Computed values

cesium cadmium nitrite [R3], p-type carriers
functional: r2SCAN + spin-orbit coupling
thermoelectric power (TEP) at 300 K with doping of 1e+18 per cubic centimetre: 717 μV K⁻¹
thermoelectric power (TEP) at 300 K with doping of 1e+19 per cubic centimetre: 518 μV K⁻¹
thermoelectric power (TEP) at 300 K with doping of 1e+20 per cubic centimetre: 320 μV K⁻¹
thermoelectric power (TEP) at 300 K with doping of 1e+21 per cubic centimetre: 124 μV K⁻¹

Ag2 Be1 S4 Si1 [I-4]
functional: DFT-r2SCAN
no: 2.454
refractive index nc (E ∥ c): 2.352